Calculated properties

| crystal | symmetry | system | theory | result |
|---|---|---|---|---|
| CsNaTe | P4/nmm | Fe on Na's site | HSE06 | E(+/0) - E_VBM 2.10 eV; E_CBM - E(+/0) 0.79 eV |
| ordered Hf0.5Zr0.5O2 | Pc | Ti(Hf)-La(Hf) pair, ordered alloy phase | HSE06 | E(0/-) - E_VBM 0.81 eV; E_CBM - E(0/-) 4.78 eV; E(-/2-) - E_VBM 4.01 eV; E_CBM - E(-/2-) 1.57 eV; E(2-/3-) - E_VBM 5.22 eV; E_CBM - E(2-/3-) 0.37 eV |